Simulation summary

Nb(110) with 7.3×10¹⁴ F/cm² on its terrace, etch step *NbOF2 + *F → NbOF3(g) (the Nb is an adatom, and takes F from the terrace), 1.23 nm^2 surface supercell by r2SCAN+rVV10 -> Nb-F distance at the transition state (a bond that the reaction forms) 2.51 Å, Nb-F distance at the transition state (a bond that the reaction breaks, shortest of 3) 2.25 Å, Nb-F distance at the transition state (a bond that the reaction breaks, longest of 3) 2.47 Å, lower bound on the transition state's imaginary frequency 62 cm-1